Calculated properties

At the RPBE//r²SCAN+rVV10 level, the reaction O-H* + Si(OMe)4 + H2O → O-Si(OMe)3* + MeOH + H2O (first ligand exchange) on low-cristobalite SiO2(101) carrying 4.9 single (Q³) SiOH groups per 100 Å² (slab area 1.63 nm² per cell) (remark: not checked against measurements) shows a co-adsorption energy of both molecules before reaction (negative if bound) of -0.33 eV, a reaction energy (from the separated reactants to the separated products) of -0.08 eV, a reaction energy (from the separated reactants to the separated products, at the best site found) of -0.21 eV, a reaction energy (from the separated reactants to the adsorbed products, before desorption) of -0.45 eV and a desorption energy of both gaseous products of 0.37 eV. At the r²SCAN+rVV10 level, ethanethiol adsorbed on clean Cu(110) (molecularly adsorbed at 0.93 per nm²) shows a net Bader charge on the adsorbate of 0.03 e and a work function change on adsorption of -1.01 eV. At the r²SCAN+rVV10 level, a surface N atom (bonded to 5 Ta, and to Ga of the adsorbate; 0.5 Å below the adsorbate-free surface's top heavy atom) beside intact adsorbed GaMe3 on clean, distorted cubic TaN(100) surface (θ = 0.65 nm⁻²) (remark: the thin slab distorts; the surface is metastable, as it has a lower form) shows a shortest bond length N-Ta of 2.22 Å, a longest bond length N-Ta of 2.38 Å and a bond length N-Ga (to the adsorbate) of 2.03 Å. At the HISS level, hydrogen in an interstitial position neighboring vanadium substituting for silicon in 4H-carborundum (k configuration on the Si sublattice, M(q = -1) = 1 μ_B, M(q = -2) = 2 μ_B) (remark: such values missed their lab check) shows a relaxation energy (charge -1, from the geometry of charge -2) of 0.40 eV, a Huang Rhys factor (charge -1, from the geometry of charge -2) of 4.4, an effective phonon energy (charge -1, along the -1/-2 configuration coordinate) of 84 meV, a relaxation energy (charge -2, from the geometry of charge -1) of 0.40 eV, a Huang Rhys factor (charge -2, from the geometry of charge -1) of 4.5 and an effective phonon energy (charge -2, along the -1/-2 configuration coordinate) of 82 meV. At the optB88-vdW on rev-vdW-DF2 geometries level, an ordered monolayer of the alcohol C12H26O (R-OH → RO* + H*, R = dodecyl, H* on a surface anion) on clean RuO2(110) (packing density 3.4 molecules/nm², 2 per supercell) (remark: not checked against measurements; r2SCAN+rVV10's magnetism here may be an artefact; without spin, though the layer may be magnetic) shows a reaction energy per molecule (from the uncoated surface and the gas, negative if favourable) of -3.05 eV. At the r²SCAN+rVV10 level, the reaction O-H* + Hf(NMe2)4 → O-Hf(NMe2)3* + HNMe2 (first ligand exchange) on hydroxylated HfO2(-111) of the monoclinic phase, with 2.3 terminal and 2.3 bridging OH groups and 2.3 H2O per nm² (slab area 1.31 nm² per cell) (remark: not checked against measurements; includes a rearrangement of the surface) shows an adsorption energy before reaction (negative if bound) of -1.88 eV. At the RPBE level, Al substituting for Ti at the Σ3 (112)[1-10] symmetric tilt grain boundary in rock-salt TiN (one solute atom per 0.88 nm²) (remark: not checked against measurements) shows a Rice-Wang change in the work of separation per solute atom (negative if embrittling) (solute at its most stable site on either fracture surface) of -0.12 eV. At the PBE0-D3(BJ) on r²SCAN+rVV10 geometries level, the reaction Si-O + H2S → Si-SH + H-O of one molecule with one Si-O bond in organosilicate glass (SiCOH) with one methyl group to three Si (modelled as Si30C10O55H30) (at one 1.63 Å bond picked for a low product, with the attacked Si bonded to 3 O and 1 C, and the leaving O to 2 Si at an angle of 151° to the bond) (remark: the glass is a bond-switching model) shows a calculated gap of the cell at Γ (before the molecule comes) of 8.00 eV, a calculated gap of the cell at Γ (with the molecule beside it, before it reacts) of 6.26 eV, a calculated gap of the cell at Γ (at the transition state) of 6.07 eV and a calculated gap of the cell at Γ (in the product) of 6.93 eV.